{"formula": "α-TeO2", "sg": "P41212", "xc": "HSE06", "birefringence at 193 nm from the HSE06 band structure": 0.311, "HSE06 refractive index at 193 nm": 2.09}
{"formula": "MgPdO3", "sg": "No. 161", "xc": "HSE06", "birefringence at 193 nm from the HSE06 band structure": 0.061, "HSE06 refractive index at 193 nm": 0.93}
{"formula": "ZrOS", "sg": "Pnma", "xc": "HSE06", "birefringence at 193 nm from the HSE06 band structure": 0.059, "HSE06 refractive index at 193 nm": 2.49}
{"formula": "Cs2CrH5", "sg": "No. 123", "xc": "HSE06", "birefringence at 193 nm from the HSE06 band structure": 0.685, "HSE06 refractive index at 193 nm": 1.44}